{"formula": "β-Si3N4(0001) with 6.0 NH2 and 6.0 NH per nm²", "case": "I atom (in H2ISi; bonded to Si) of the adsorbed product of the step N-H* + SiH2I2 → N-SiH2I* + HI, coverage 0.67 per nm²", "xc": "HSE06 ΔSCF on r2SCAN+rVV10 geometries", "remark": "its lab check passed, but had no case like this; the product may have lower forms", "I 3d5/2 XPS binding energy referred to the vacuum level of the surface before adsorption and calibrated to a single measured peak [eV]": 624.49}